Ho2Ni2Al in Immm, no. 71; r2SCAN; compression modulus: 101 GPa
hcp Ir in P6_3/mmc, no. 194; r2SCAN; theoretical bandgap energy: 0.00 eV [lab value: Ir (phase not stated): band gap = 0 eV (metallic, no gap)]
La2O2Te in I4/mmm, no. 139; a learned potential, on slabs that it relaxed and DFT didn't; mean surface energy γ of the equilibrium morphology (slabs relaxed by ML force field, not by DFT): 0.90 J m-2; relative area of the predominant {hkl} family on the equilibrium crystal shape (ECS), from MLIP-optimized slabs without DFT reoptimization: 66 %; Wulff shape flatness (MLIP-relaxed slabs, no DFT relaxation): 1.35; equilibrium morphology elongation (slabs optimised with an ML potential, not with DFT): 1; sphericity Ψ of the Wulff construction from slabs optimized with a machine-learned interatomic potential and not with DFT: 0.89
Ag2Ru2O7 in Fd-3m, no. 227; r²SCAN+U; calculated density: 6.83 g/cm³; E_compound − E_competing phases: 28 meV atom⁻¹; density of states at the Fermi level: 0.17 per eV per atom